Computed values

r²SCAN+rVV10 run on Sr₄Mg₃Al₅ (P6₃/mmc) finished: incompressibility = 39 GPa
PBEsol run on MnP-type molybdenum monoarsenide finished: incompressibility = 192 GPa